F-43m BAs containing 5.7×10²⁰ cm⁻³ of Ge_B defects (1.56% of B sites), periodic dopants in charge state q = 0, undoped lattice parameters from r2SCAN, w/o SOC by HSE06 on r2SCAN geometries (remark: this method missed its lab check) → E_F − E_VBM 1.935 eV, electron Drude effective mass 0.327 m_e, bare plasma energy 1.55 eV